r²SCAN predicts that substitutional boron on the carbon site (B_C) (site 1 of 2) in V4GaC3 (space group P6_3/mmc) (dopant: B, 5.56%) has a unit cell dimension a of 2.918 angstrom, a lattice parameter c of 22.48 angstrom, an average distance from the dopant site to its 6 nearest neighbors of 2.117 angstrom and an atomic volume change ΔΩ/Ω_0 of 0.256 %.
HSE predicts that substitutional nitrogen on the oxygen site (NO) (4-fold site) in Li2HfTeO6 (space group R3) (substituted fraction x = 1/24) has a unit cell dimension a of 5.160 angstrom, a lattice parameter c of 13.84 angstrom, an average distance from the dopant site to its 4 nearest neighbors of 2.173 angstrom and an atomic volume change ΔΩ/Ω_0 of 0.609 %.
r²SCAN gives substitutional platinum on the palladium site (PtPd) in CaPdAgZn (space group R3m) (substituted fraction x = 1/8) a unit cell dimension a of 4.429 angstrom, a lattice parameter c of 14.64 angstrom, an average distance from the dopant site to its 10 nearest neighbors of 2.852 angstrom and an atomic volume change ΔΩ/Ω_0 of -0.077 %.
r²SCAN gives substitutional hafnium on the palladium site (HfPd) in CsCl-type PdAl (substituted fraction x = 1/16) a unit cell dimension a of 3.073 angstrom, an average distance from the dopant site to its 8 nearest neighbors of 2.764 angstrom and an atomic volume change ΔΩ/Ω_0 of 2.129 %.
GGA-PBEsol gives MgZn2In2O6 (space group Cm) a unit cell dimension a of 5.926 angstrom, a unit-cell edge length b of 3.422 angstrom, a lattice parameter c of 13.95 angstrom, a ρ_calc of 5.702 g/cc, an avg. NN distance r_NN of 2.006 angstrom and a mean separation ⟨d⟩ between indium and its 5 closest neighbors of 2.142 angstrom.
r²SCAN gives MoAl4 (space group Cm) a unit cell dimension a of 5.239 angstrom, a unit-cell edge length b of 17.70 angstrom and a lattice parameter c of 5.194 angstrom.
HSE gives substitutional hydrogen on the oxygen site (HO) (4-fold site) in hafnia (HfO2) (space group Pca2_1) (dopant: H, 6.25%) a unit cell dimension a of 5.244 angstrom, a unit-cell edge length b of 5.047 angstrom, a lattice parameter c of 5.030 angstrom and an atomic volume change ΔΩ/Ω_0 of -0.411 %.
r²SCAN gives NbCoNiAl (space group F-43m) a unit cell dimension a of 5.962 angstrom, a ρ_calc of 7.442 g/cc, an avg. NN distance r_NN of 2.582 angstrom and a smallest interatomic separation of 2.582 angstrom.
r²SCAN predicts that Zr3Ga3Al (space group C2/m) has a unit cell dimension a of 10.32 angstrom, a unit-cell edge length b of 3.972 angstrom, a lattice parameter c of 13.41 angstrom, a ρ_calc of 6.513 g/cc, an avg. NN distance r_NN of 2.639 angstrom and a ∠(a, c) of the conventional cell of 108.9 deg.
r²SCAN predicts that Ga4N2AsSb (space group P-4m2) has a unit cell dimension a of 3.620 angstrom and a lattice parameter c of 10.76 angstrom.
r2SCAN+rVV10 gives WMo3SSe7 (space group Pm) a unit cell dimension a of 5.694 angstrom, a unit-cell edge length b of 3.288 angstrom and a lattice parameter c of 13.05 angstrom.
r²SCAN predicts that Br substituting for Te in BaTe (space group Pm-3m) (1 in 16) has a unit cell dimension a of 4.230 angstrom, an average distance from the dopant site to its 8 nearest neighbors of 3.726 angstrom and an atomic volume change ΔΩ/Ω_0 of -0.862 %.
r²SCAN gives Ca2MgPd3As4 (space group P-4m2) a unit cell dimension a of 4.250 angstrom and a lattice parameter c of 10.87 angstrom.
r²SCAN predicts that KAuH3 (space group I4/mmm) has a unit cell dimension a of 5.813 angstrom and a lattice parameter c of 8.478 angstrom.
GGA-PBEsol predicts that substitutional copper on the cobalt site (CuCo) (8-fold site) in Fe2Co3 (space group I4/mmm) (substituted fraction x = 1/15) has a unit cell dimension a of 2.794 angstrom, a lattice parameter c of 13.98 angstrom, an average distance from the dopant site to its 8 nearest neighbors of 2.447 angstrom and an atomic volume change ΔΩ/Ω_0 of 0.249 %.
r²SCAN gives Mo substituting for W in TiWP2 (space group P-3m1) (1 in 9) a unit cell dimension a of 3.237 angstrom, a lattice parameter c of 6.495 angstrom, an average distance from the dopant site to its 6 nearest neighbors of 2.471 angstrom and an atomic volume change ΔΩ/Ω_0 of 0.035 %.
GGA-PBEsol gives substitutional tellurium on the iodine site (TeI) (site 2 of 2) in InSnI3 (space group Cmcm) (substituted fraction x = 1/18) a unit cell dimension a of 4.452 angstrom, a unit-cell edge length b of 14.73 angstrom, a lattice parameter c of 11.51 angstrom, an average distance from the dopant site to its 4 nearest neighbors of 3.094 angstrom and an atomic volume change ΔΩ/Ω_0 of -1.299 %.
r²SCAN gives Na4TcO5 (space group I4) a unit cell dimension a of 7.059 angstrom and a lattice parameter c of 5.002 angstrom.
r²SCAN gives substitutional molybdenum on the vanadium site (Mo_V) (8-fold site) in V5W4 (space group I4/mmm) (substituted fraction x = 1/15) a unit cell dimension a of 9.205 angstrom, a lattice parameter c of 3.079 angstrom, an average distance from the dopant site to its 8 nearest neighbors of 2.672 angstrom and an atomic volume change ΔΩ/Ω_0 of 0.724 %.
r²SCAN gives substitutional gold on the silver site (AuAg) in RbLiAg2Br4 (space group I222) (substituted fraction x = 1/8) a unit cell dimension a of 7.148 angstrom, a unit-cell edge length b of 7.814 angstrom, a lattice parameter c of 8.625 angstrom, an average distance from the dopant site to its 2 nearest neighbors of 2.443 angstrom and an atomic volume change ΔΩ/Ω_0 of 1.161 %.
GGA-PBEsol gives P substituting for Sb in CuSbSnS4 (space group Imma) (1 in 4) a unit cell dimension a of 7.385 angstrom, a unit-cell edge length b of 7.563 angstrom, a lattice parameter c of 10.39 angstrom, an average distance from the dopant site to its 6 nearest neighbors of 2.518 angstrom and an atomic volume change ΔΩ/Ω_0 of -2.656 %.
r²SCAN predicts that substitutional antimony on the selenium site (SbSe) (3-fold site) in ScCuSe2 (space group P3m1) (substituted fraction x = 1/18) has a unit cell dimension a of 3.942 angstrom, a lattice parameter c of 6.285 angstrom, an average distance from the dopant site to its 3 nearest neighbors of 2.489 angstrom and an atomic volume change ΔΩ/Ω_0 of 1.145 %.
r2SCAN+rVV10 predicts that ordered WSe0.75Te1.25 (space group P3m1) has a unit cell dimension a of 3.446 angstrom and a lattice parameter c of 27.60 angstrom.
r²SCAN predicts that substitutional bromine on the tellurium site (BrTe) (4-fold site) in K2Te5 (space group C2/m) (substituted fraction x = 1/20) has a unit cell dimension a of 11.47 angstrom, a unit-cell edge length b of 8.961 angstrom, a lattice parameter c of 5.867 angstrom, an average distance from the dopant site to its 4 nearest neighbors of 3.359 angstrom and an atomic volume change ΔΩ/Ω_0 of -0.076 %.
r²SCAN gives substitutional oxygen on the fluorine site (OF) in Rb2ScAgF6 (space group I4/mmm) (substituted fraction x = 1/18) a unit cell dimension a of 6.155 angstrom, a lattice parameter c of 8.833 angstrom, an average distance from the impurity site to its closest neighbour of 1.958 angstrom and an atomic volume change ΔΩ/Ω_0 of -2.578 %.
r²SCAN gives layered perovskite Sr2RuO4 (space group I4/mmm) a unit cell dimension a of 3.856 angstrom, a lattice parameter c of 12.82 angstrom, a ρ_calc of 5.926 g/cc, an avg. NN distance r_NN of 2.119 angstrom and a mean separation ⟨d⟩ between ruthenium and its 6 closest neighbors of 1.979 angstrom. When it is measured, a = 3.875, c = 12.728 Å (K2NiF4 type) and the density is 5.911 g/cm³ (K2NiF4 type).
r²SCAN predicts that substitutional molybdenum on the titanium site (MoTi) (next to 4 C and 2 N) in HfTi3C2N2 (space group P4/mmm) (substituted fraction x = 1/12) has a unit cell dimension a of 4.391 angstrom, a lattice parameter c of 4.345 angstrom, an average distance from the dopant site to its 6 nearest neighbors of 2.228 angstrom and an atomic volume change ΔΩ/Ω_0 of 0.045 %.
r²SCAN predicts that V4AuSiC2 (space group P-6m2) has a unit cell dimension a of 2.947 angstrom, a lattice parameter c of 12.58 angstrom, a ρ_calc of 7.951 g/cc, an avg. NN distance r_NN of 2.175 angstrom and a smallest interatomic separation of 1.993 angstrom.
HSE gives Mg2GeSiO6 (space group P2_1/c) a unit cell dimension a of 4.851 angstrom, a unit-cell edge length b of 5.023 angstrom, a lattice parameter c of 8.550 angstrom, a ρ_calc of 4.740 g/cc, an avg. NN distance r_NN of 1.846 angstrom and a ∠(a, c) of the conventional cell of 124.4 deg.
r²SCAN predicts that substitutional germanium on the gallium site (GeGa) (site 1 of 3) in Ca3Ga5 (space group P2_1/m) (substituted fraction x = 1/20) has a unit cell dimension a of 4.454 angstrom, a unit-cell edge length b of 14.88 angstrom, a lattice parameter c of 5.775 angstrom, an average distance from the dopant site to its 2 nearest neighbors of 2.623 angstrom and an atomic volume change ΔΩ/Ω_0 of -0.280 %.
r2SCAN+D3(BJ) gives substitutional bismuth on the tin site (BiSn) in SnTiNb2S8 (space group C2) (substituted fraction x = 1/4) a unit cell dimension a of 11.46 angstrom, a unit-cell edge length b of 7.140 angstrom, a lattice parameter c of 6.106 angstrom, an average distance from the dopant site to its 6 nearest neighbors of 2.706 angstrom and an atomic volume change ΔΩ/Ω_0 of 0.794 %.
r²SCAN gives N substituting for O in Li3SrNb4O12 (space group Im-3) (1 in 24) a unit cell dimension a of 7.650 angstrom, an average distance from the dopant site to its 3 nearest neighbors of 2.009 angstrom and an atomic volume change ΔΩ/Ω_0 of 0.082 %.